DFT results

| Compound | System | Functional | Remark | Result |
|---|---|---|---|---|
| monoclinic P21/c HfO2 with 6.25% cation-site La doping and 1.56% of O sites vacant for charge compensation | clamped to the polar phase's (001) plane at -3% biaxial strain, in its own lowest orientation, one quasi-random Hf30La2O63 cell | r²SCAN | not checked against measurements | mean static permittivity (at fixed strain) 17.6; static permittivity normal to the film (at fixed strain, with its long axis along the film's normal and its twofold axis in the film's plane) 15.7; mean optical permittivity 4.60; lowest principal static permittivity (at fixed strain) 15.4; middle principal static permittivity (at fixed strain) 18.3; highest principal static permittivity (at fixed strain) 19.3 |
| tetragonal ZrO2:Gd,Nb (P42/nmc, 3.12% Gd and 3.12% Nb relative to all cations) | stress-free, one quasi-random Zr30GdNbO64 cell | r2SCAN+rVV10 | this method missed its lab check | mean static permittivity (at fixed strain) 48.4; lowest principal static permittivity (at fixed strain) 18.9; middle principal static permittivity (at fixed strain) 60.8; highest principal static permittivity (at fixed strain) 65.6 |
| anatase phase of TiO2 | (101) film at +3% biaxial strain, space group C2/m, the ideal anatase cell's axes, single domain at 0 K and fixed strain | r2SCAN+rVV10 with PBEsol's Born charges and ε∞ | this method missed its lab check | mean static permittivity 70.8; static permittivity normal to the film 44.2; static permittivity along a 48.9; static permittivity along b 135; static permittivity along c 28.3 |
| monoclinic P21/c ZrO2 with 3.12% cation-site Mg doping and 1.56% of O sites vacant for charge compensation | stress-free, one quasi-random Zr31MgO63 cell | DFT-LDA | - | mean static permittivity (at fixed strain) 19.0; lowest principal static permittivity (at fixed strain) 15.9; middle principal static permittivity (at fixed strain) 19.8; highest principal static permittivity (at fixed strain) 21.2 |
| tetragonal ZrO2:Lu,Nb (P42/nmc, 6.25% Lu and 6.25% Nb relative to all cations) | stress-free, one quasi-random Zr28Lu2Nb2O64 cell | DFT-LDA | the same calculation in r2SCAN+rVV10 missed its lab check | mean static permittivity (at fixed strain) 38.6; lowest principal static permittivity (at fixed strain) 23.1; middle principal static permittivity (at fixed strain) 40.3; highest principal static permittivity (at fixed strain) 52.3 |
| monoclinic P21/c Hf0.5Zr0.5O2 with 3.12% cation-site Ca doping and 1.56% of O sites vacant for charge compensation | clamped to the polar phase's (001) plane at -3% biaxial strain, in its own lowest orientation, one quasi-random Zr16Hf15CaO63 cell | r²SCAN | not checked against measurements | mean static permittivity (at fixed strain) 17.6; static permittivity normal to the film (at fixed strain, with its long axis along the film's normal and its twofold axis in the film's plane) 15.3; mean optical permittivity 4.68; lowest principal static permittivity (at fixed strain) 14.9; middle principal static permittivity (at fixed strain) 18.5; highest principal static permittivity (at fixed strain) 19.3 |
| tetragonal HfO2:Lu,Ta (P42/nmc, 3.12% Lu and 3.12% Ta relative to all cations) | stress-free, one quasi-random Hf30LuTaO64 cell | GGA-PBEsol | the same calculation in r2SCAN+rVV10 missed its lab check; the cell is held, and may deform if free; functionals disagree widely | mean static permittivity (at fixed strain) 90.0; lowest principal static permittivity (at fixed strain) 19.2; middle principal static permittivity (at fixed strain) 92.9; highest principal static permittivity (at fixed strain) 157.9 |
| a (001) superlattice of rutile TiO2 and SnO2 | 5 and 1 cation planes in turn, stress-free, space group Cmcm, the ideal rutile cell's axes a ≤ b, single domain at 0 K and fixed strain | DFT-LDA | the same calculation in r2SCAN+rVV10 missed its lab check; the rutile cell can't hold a distortion that may lower it; undoped rutile TiO2 comes out much too soft | mean static permittivity 225; static permittivity normal to the layers 218; static permittivity along a 229; static permittivity along b 229; static permittivity along c 218 |